WPt3 in I4/mmm, -2.25% biaxial strain in the (001) plane by RPBE => frequency of the lowest Γ-point optical mode (negative values denote imaginary frequencies) 102.5 cm⁻¹
indium gallium antimonide InGa2Sb3 in #119, (100) plane strained biaxially by +2.4%, remaining dimensions unchanged by GGA-PBEsol => frequency of the lowest Γ-point optical mode (negative values denote imaginary frequencies) 42.23 cm⁻¹
Ga2PAs in #160, fixed In2PAs cell by PET-OMat-S+D3(BJ) (machine-learned potential) => frequency of the lowest Γ-point optical mode (negative values denote imaginary frequencies) 73.82 cm⁻¹
SbBiO4 in #63 by GGA-PBEsol => frequency of the lowest Γ-point optical mode (negative values denote imaginary frequencies) -152.1 cm⁻¹
TiTaNb2Ni8 intermetallic in #160 by PET-OMat-S (machine-learned potential) => frequency of the lowest Γ-point optical mode (negative values denote imaginary frequencies) 54.08 cm⁻¹
Ge3Si in #156 by GGA-PBEsol => frequency of the lowest Γ-point optical mode (negative values denote imaginary frequencies) 59.14 cm⁻¹
cesium lithium iodide CsLiI2 in #164 by GGA-PBE => frequency of the lowest Γ-point optical mode (negative values denote imaginary frequencies) -57.85 cm⁻¹, mean electronic dielectric constant ε_∞ 3.397, direction-averaged n(0) 1.843, linear birefringence (e-ray index minus o-ray index) 0.049
scandium aluminum nitride Sc4AlN5 in #166 by MACE-MPA-0+D3(BJ) (machine-learned potential) => frequency of the lowest Γ-point optical mode (negative values denote imaginary frequencies) 134.0 cm⁻¹